Computed values

compound  system  theory  remark  result
dissociation of adsorbed MoCl₅ into adsorbed MoCl₄ and Cl on Al-precovered Mo(321) (5.4 Al atoms per nm²)  1.11 nm² surface supercell  harmonic transition-state theory on rev-vdW-DF2  this method missed its lab check on clean surfaces' barriers; it may split as it lands; may be too fast, as any rise to the separated fragments isn't counted  log10 of the forward rate constant in s⁻¹ at 200 °C 11.1; log10 of the forward rate constant in s⁻¹ at 300 °C 11.4; log10 of the forward rate constant in s⁻¹ at 400 °C 11.5
the reaction Ru(PhEt)(chd)* → Ru(PhEt)* + chd* on Ru(0001) precovered with 7.5 O per nm²  1.59 nm² cell, PhEt: ethylbenzene, chd: 1,3-cyclohexadiene  harmonic transition-state theory on optB88-vdW//rev-vdW-DF2  the same calculation in rev-vdW-DF2 missed its lab check on clean surfaces' barriers; the path may rise further; only an estimate, as no saddle converged; may be too fast, as any rise to the separated fragments isn't counted  log10 of the forward rate constant in s⁻¹ at 200 °C 0.6; log10 of the forward rate constant in s⁻¹ at 300 °C 2.7; log10 of the forward rate constant in s⁻¹ at 400 °C 4.1
dissociative step O₂* → 2 O* on the Ir(111) slab precovered to 1.9 hfac nm⁻²  1.61 nm² cell, hfac: hexafluoroacetylacetonate  harmonic transition-state theory on optB88-vdW//rev-vdW-DF2  the same calculation in rev-vdW-DF2 missed its lab check on clean surfaces' barriers  log10 of the forward rate constant in s⁻¹ at 200 °C 12.7; log10 of the forward rate constant in s⁻¹ at 300 °C 12.8; log10 of the forward rate constant in s⁻¹ at 400 °C 12.8; log10 k_b (s⁻¹ per site, unit coverages) at 300 °C -7.1